Simulation summary

| formula | system | functional | result |
|---|---|---|---|
| gaseous GeMe3(NH2) | name: aminotrimethylgermane | ωB97M-V//ωB97X-D3(BJ) | weight of N-centered 2p orbitals in the vertical-ionization hole orbital 69 %; weight of C-centered 2p orbitals in the vertical-ionization hole orbital 22 %; RMS radius of the orbital vacated by vertical ionization 1.8 angstrom |
| gaseous InH2(NHMe) | name: dihydrido(methylamido)indium | ωB97M-V//ωB97X-D3(BJ) | weight of N-centered 2p orbitals in the vertical-ionization hole orbital 79 %; weight of H-centered 1s orbitals in the vertical-ionization hole orbital 10 %; weight of In-centered 5p orbitals in the vertical-ionization hole orbital 7 %; RMS radius of the orbital vacated by vertical ionization 1.4 angstrom |
| gaseous InH2(NHtBu) | name: (tert-butylamido)dihydridoindium | ωB97M-V//ωB97X-D3(BJ) | weight of N-centered 2p orbitals in the vertical-ionization hole orbital 77 %; weight of C-centered 2p orbitals in the vertical-ionization hole orbital 10 %; weight of In-centered 5p orbitals in the vertical-ionization hole orbital 8 %; RMS radius of the orbital vacated by vertical ionization 1.5 angstrom |
| gaseous guan | name: the neutral radical of the N,N'-diisopropyl-2-dimethylamidoguanidinato ligand | ωB97M-V//ωB97X-D3(BJ) | weight of N-centered 2p orbitals in the vertical-ionization hole orbital 72 %; weight of H-centered 1s orbitals in the vertical-ionization hole orbital 13 %; weight of C-centered 2p orbitals in the vertical-ionization hole orbital 10 %; RMS radius of the orbital vacated by vertical ionization 1.8 angstrom |